HSE06 ΔSCF on r2SCAN+rVV10 geometries gives a Ru atom (in C8H8O2Ru; bonded to 6 C, and to O of the surface) of the adsorbed product of the step Ru(chd)(CO)3 → Ru(chd)(CO)2* + CO (chd = 1,3-cyclohexadiene) on hydroxylated monoclinic HfO2(-111) surface (2.3 terminal OH/nm², 2.3 bridging OH/nm²) (coverage 0.76 per nm²) (remark: its lab check passed, but had no case like this; its calibration, in a metal, may not carry over; the product may have lower forms; less sure for a transition metal in a compound) a core-level Ru 3d5/2 binding energy (from the vacuum level of the adsorbate-free surface, calibrated to one measured line) of 286.21 eV. PBEsol ΔSCF on r2SCAN+rVV10 geometries gives a surface Ru atom (bonded to 9 Ru, and to O and C of the adsorbate; 1.2 Å below the adsorbate-free surface's top heavy atom; one of 2 alike) beside the adsorbed product of the step Ru(dmbd)(CO)3 → Ru(dmbd)(CO)2* + CO* (dmbd = 2,3-dimethylbutadiene) on (2×2)-O/Ru(0001) (0.25 ML, hcp hollow) (coverage 0.99 per nm²) (remark: its lab check passed, but had no case like this; the product may have lower forms) a core-level Ru 3d5/2 binding energy (from the Fermi level, calibrated to one measured line) of 279.81 eV and a core-level Ru 3d5/2 binding-energy shift (relative to the substrate's own line) of -0.18 eV. PBEsol ΔSCF on r2SCAN+rVV10 geometries predicts that a surface Ru atom (bonded to 6 Al and 4 Ru, and to O and Si of the adsorbate; 0.2 Å above the adsorbate-free surface's top heavy atom) beside reacted Si(OEt)4 (split into C6H15O3Si (on Al and Ru) and C2H5O (on Al and Ru)) on clean (110)-oriented RuAl surface (coverage 1.00 per nm²) (remark: its lab check passed, but had no case like this; its calibration, in a metal, may not carry over; other products may be lower) has a core-level Ru 3d5/2 binding energy (from the Fermi level, calibrated to one measured line) of 278.99 eV. r2SCAN ΔSCF on r2SCAN+rVV10 geometries predicts that a Ru atom (bonded to 7 C, and to Mo of the surface) of intact adsorbed tricarbonyl(2,3-dimethylbutadiene)ruthenium on Mo(110) (clean surface) (coverage 0.89 per nm²) (remark: its lab check passed, but had no case like this; its calibration, in a metal, may not carry over; at best metastable, as a reacted form is lower; less sure for a transition metal in a compound) has a core-level Ru 3d5/2 binding energy (from the Fermi level, calibrated to one measured line) of 280.68 eV.